Calculated properties

r2SCAN meta-GGA run on Al5As3S3 (Pmm2), (010) facet finished: surface energy per unit area = 0.81 J m-2
r2SCAN meta-GGA run on Mn3Sn (Fm-3m), (331) facet finished: surface energy per unit area = 1.15 J m-2
r2SCAN meta-GGA run on CrCuSe4Zr (Imma), (110) facet finished: surface energy per unit area = 0.51 J m-2
r2SCAN meta-GGA run on TiV5 (P-1), (010) facet finished: surface energy per unit area = 2.47 J m-2
r2SCAN meta-GGA run on ordered Sr0.5Ca0.5O2 (C2), (111) facet finished: surface energy per unit area = 0.68 J m-2
r2SCAN meta-GGA run on hafnium germanate (I41/a), (001) facet finished: surface energy per unit area = 1.19 J m-2
r2SCAN+rVV10 run on potassium hexaiodotellurate (P21/c), (10-2) facet finished: surface energy per unit area = 0.14 J m-2
r2SCAN+rVV10 run on In2S2Te (I41md), (101) facet (remark: may be polar) finished: surface energy per unit area = 0.58 J m-2
r2SCAN meta-GGA run on NaScSe2 (R-3m), (10-14) facet finished: surface energy per unit area = 0.40 J m-2
r2SCAN meta-GGA run on NbNi (R-3m), (10-14) facet finished: surface energy per unit area = 2.61 J m-2
r2SCAN meta-GGA run on ordered Mg0.25Cd0.75Te (Amm2), (010) facet finished: surface energy per unit area = 0.37 J m-2
r2SCAN+rVV10 run on alacranite (As8S9) (P2/c), (11-1) surface finished: surface energy per unit area = 0.15 J m-2
r2SCAN meta-GGA run on B2Mg3Rh5 (P4/mbm), (110) facet finished: surface energy per unit area = 1.73 J m-2
r2SCAN+rVV10 run on orthorhombic iodine, (100) facet finished: surface energy per unit area = 0.13 J m-2
r2SCAN meta-GGA run on H9Ni2Sr3 (P-3m1), (0001) facet finished: surface energy per unit area = 0.52 J m-2
r2SCAN meta-GGA run on InMn6Sn5Tm (P-6m2), (10-10) facet finished: surface energy per unit area = 0.97 J m-2
r2SCAN meta-GGA run on S3SbSc4 (P63/mmc), (10-11) facet finished: surface energy per unit area = 0.95 J m-2
r2SCAN meta-GGA run on GeTi (Pnma), (001) facet finished: surface energy per unit area = 1.33 J m-2
r2SCAN meta-GGA run on Y2Ru (I4/mcm), (110) surface finished: surface energy per unit area = 1.13 J m-2
r2SCAN meta-GGA run on Hf2MoSi2 (P4/mbm), (210) facet finished: surface energy per unit area = 2.56 J m-2
r2SCAN+rVV10 run on metaarsenic acid (P-1), (10-1) facet finished: surface energy per unit area = 0.20 J m-2
r2SCAN+rVV10 run on stannite Cu2HgSiTe4, (101) facet finished: surface energy per unit area = 0.49 J m-2
r2SCAN meta-GGA run on NiAs-type chromium(II) selenide (P63/mmc), (10-10) facet finished: surface energy per unit area = 0.56 J m-2
r2SCAN meta-GGA run on GePt3 (I4/mcm), (301) facet finished: surface energy per unit area = 1.48 J m-2